Calculations on the tetragonal hafnium oxide (100) surface (5.3 Å thin film) with DFT (PBEsol) yield a surface energy γ of 1.91 J/m2. With WC, we obtain for the (101̄1) surface plane of rhombohedral GST124 (GeSb₂Te₄) (R3̄m) (3.7 Å thin film) (remark: doubtful: it includes the strain energy of another functional's geometry) a surface energy γ of 0.46 J/m2. With DFT (PBE), we obtain for the γ′-Cu₃Al (001) surface (13.7 Å thin film) a surface energy γ of 1.27 J/m2. With DFT-LDA, we obtain for the rhombohedral BaPb₃ (0001) surface (R3̄m) (14.2 Å thin film) a surface energy γ of 0.51 J/m2.